First-principles data

| compound | space group | method | ε1 at 633 nm | dielectric loss factor ε″ at 633 nm wavelength |
|---|---|---|---|---|
| Hf2NbZn | P4/mmm | DFT-r2SCAN | -1.3 | 21 |